gaseous Ti(SiMe3)(OMe)3⁻, doublet, anion of: trimethoxo(trimethylsilyl)titanium | ωB97X-D3(BJ) | ZPE: 6.355 eV
gaseous CrO2Et2⁻, doublet, anion of: diethyldioxochromium | ωB97X-D3(BJ) | ZPE: 3.683 eV
gaseous BMe2(CH2Ph)⁺, doublet, cation of: (benzyl)dimethylborane | ωB97X-D3(BJ) | ZPE: 5.322 eV
gaseous WCl5(NHtBu), name: (tert-butylamido)pentachlorotungsten | ωB97X-D3(BJ) | ZPE: 3.983 eV
gaseous SiMe3(hfac)⁺, doublet, in loosely held pieces, cation of: (hexafluoroacetylacetonato)trimethylsilane | ωB97X-D3(BJ) | ZPE: 4.808 eV
gaseous Ge(hmds)(OH)⁺, doublet, cation of: (bis(trimethylsilyl)amido)(hydroxo)germanium | ωB97X-D3(BJ) | ZPE: 6.626 eV
gaseous Se(OiPr)2, name: diisopropoxoselenium | ωB97X-D3(BJ) | ZPE: 5.399 eV
gaseous Co(MeCp)(C4H6)⁻, doublet, rearranged, anion of: (butadiene)(methylcyclopentadienyl)cobalt | ωB97X-D3(BJ) (remark: a ground state's spin is unsure) | ZPE: 5.332 eV